First-principles data

formula & symmetry & case & functional & result \\
\hline
Ru & P63/mmc & Mn on Ru's site at the coherent twin boundary on (10-11) & r2SCAN & magnetic moment of Mn (on the tighter site in the fault plane) 2.96 μB; m_Mn away from the fault (bulk-like site) 3.11 μ_B \\
nickel monoaluminide & Pm-3m & vacancy-mediated migration of Mn, Ni-site substitutional–vacancy pair, vacancy also on the Ni site & RPBE on r²SCAN geometries & μ(Mn) at the transition state 2.50 μ_B \\
HfN & Fm-3m & Mn migration by the interstitial mechanism & optB86b-vdW on r²SCAN geometries & μ(Mn) at the transition state 0.74 μ_B \\
scandium trialuminide & Pm-3m & Mn on Sc's site at the superlattice intrinsic stacking fault on (111), rigid-body shift (1/3)[-1-12] & r2SCAN & m_Mn at the fault-plane nearest site 3.53 μ_B; m_Mn away from the fault (bulk-like site) 3.49 μ_B \\
titanium monocarbide & Fm-3m & interstitial Mn & RPBE on r²SCAN geometries & μ(Mn) 1.10 μ_B \\
Ti & P63/mmc & interstitial Mn & r2SCAN & μ(Mn) 0.0 μ_B; relaxation volume 13.1 Å³; d_min(Mn-Ti) 2.05 angstrom \\